DFT results

bixbyite diindium trioxide (space group Ia-3), rhodium atom occupying an indium lattice site, indium site of S<sub>6</sub> point symmetry, uncharged defect; PBEsol (partly with r2SCAN force constants) + T-matrix and Boltzmann transport (remark: the same calculation in r2SCAN missed its lab check); threshold defect concentration (lowering the lattice thermal conductivity at 300 K by 10%) 3e+20 cm⁻³
alpha-gallium sesquioxide, O vacancy, +2 charge state, excluding phonon scattering by free carriers, isotropic average; r2SCAN + T-matrix and Boltzmann transport (remark: this method missed its lab check on dopants that give free carriers; the defect's scattering is probably a little low; the change in the bonds probably reaches beyond the atoms calculated; a lower structure may have been missed; this charge state may not be the stable one); threshold defect concentration (lowering the lattice thermal conductivity at 300 K by 10%) 6.4e+19 cm⁻³; threshold defect concentration (lowering the lattice thermal conductivity at 300 K by 50%) 9.2e+20 cm⁻³